## Ba$_{2}$Se$_{5}$Sr$_{2}$Te$_{3}$Ti$_{2}$ [P1]
r2SCAN meta-GGA results
remark: doubtful: the cell and its end members may not have kept one structure
mixing energy relative to BaSrTiSe$_{4}$ and BaSrTiTe$_{4}$ in the P21/m structure: 15.01 meV per atom